Li₇B₂ (P-3m1, #164) | r2SCAN meta-GGA | volume: 17 Å³ per atom